Computed values

rev-vdW-DF2 predicts that the elementary step AlClI* → AlI* + Cl* at the Al/Sc-terminated (111) surface of Al3Sc has a TS Al···Cl distance (bond cleavage) of 3.12 Å, a ν_imag of the transition state (magnitude, slab frozen) of 66 1/cm, a transition-state net Bader charge of the adsorbate of -0.77 e and a ZPE difference between transition state and initial state of -0.01 eV.

rev-vdW-DF2 gives the reaction Al(CH3)2Cl* → Al(CH3)2* + Cl* on Al-terminated θ-CuAl2(001) precovered with 15.7 Al per nm² (slab cell with a surface area of 1.46 nm²) (remark: the surface itself rearranges) a TS Al···Cl distance (bond cleavage) of 3.36 Å, a ν_imag of the transition state (magnitude, slab frozen) of 35 1/cm, a transition-state net Bader charge of the adsorbate of -0.52 e and a ZPE difference between transition state and initial state of -0.02 eV.

rev-vdW-DF2 gives the elementary step Al(CH3)2ClF* → Al(CH3)2F* + Cl* at the Al/Rh-terminated (110) surface of RhAl a TS Al···Cl distance (bond cleavage) of 2.60 Å, a ν_imag of the transition state (magnitude, slab frozen) of 59 1/cm, a transition-state net Bader charge of the adsorbate of -0.85 e and a ZPE difference between transition state and initial state of 0.01 eV.